DFT results

Compound & Symmetry & Case & Method & Remark & Result \\
\hline
Ta₂O₅ (tantalum(V) oxide) & Cmmm, #65 & (010) slab, film thickness 19.5 Å & PBEsol & - & valence band maximum below the vacuum level 5.65 eV \\
Au1 Hf2(001) slab & I4/mmm, #139 & film thickness 17.6 Å & LDA & - & DOS within ~0.2 eV of EF 1.125 states/eV per atom \\
Al1 Ga1 O3 & R3c, #161 & - & LDA & - & unit-cell edge length a 4.850 Å; c lattice constant 13.09 Å; volumetric mass density 5.408 g/cc; average nearest-neighbor distance ⟨dNN⟩ 1.870 Å; closest atom–atom distance 1.862 Å \\
ordered GaTe₀.₅Se₀.₅ & Cm, #8 & sheet, 2-layer-thick film & PBE+D3(BJ) & doubtful & valence band maximum below the vacuum level 5.04 eV \\